Within r2SCAN, an O vacancy with added H near the interface of orthorhombic Hf0.5Zr0.5O2(100) on amorphous SiO2 (depth into orthorhombic Hf0.5Zr0.5O2 from interface 2: 0.3 Å) (remark: one site in one model; the defect moves or rebonds away from this site; the passivant doesn't stay bonded at the defect; a nearby site is lower; a lower state of another sort isn't counted; includes a wider rearrangement of the stack; its depth differs with its charge; not checked against measurements) is found to have a binding energy (positive if bound) relative to interstitial H 2.8 Å into the amorphous SiO2 (Fermi level at the VBM of orthorhombic Hf0.5Zr0.5O2) of -0.40 eV.